DFT results

HfGeN₂ (P4/mmm, no. 123) was studied in SevenNet-0 (machine-learned potential) (remark: without LO-TO splitting), where its highest optical phonon frequency at Γ equals 316 cm^-1.
alpha-Fe was studied in DFT-r2SCAN, where its magnetic moment equals 2.7 Bohr magnetons per atom. Experimentally, it has a saturation moment per atom of 2.216 μB (near 0 K).
Zr₃TiO₈ (P4̄m2, no. 115) (at 5 GPa) was studied in DFT-PBEsol, where its ΔV/V_0 equals -2.515 %.
In₈WSSe₆ (P3m1, no. 156) was studied in r²SCAN+rVV10, where its enthalpy of formation equals -0.3 eV per atom.